Simulation summary

When orthorhombic Pd9Pb (Cmmm, no. 65) (compare: mixture) is calculated with GGA-PBEsol, the GGA-PBEsol atomic volume is 15.27 Å3/atom, the E_form at the PBEsol level is -0.105 eV per atom and the highest PBEsol on-site magnetic moment is 0.00 μB.
We ran r²SCAN on monoclinic ordered In0.25Al0.75N (Cm, no. 8) and found that its rigidity modulus is 103 GPa and its modulus of elasticity is 261 GPa.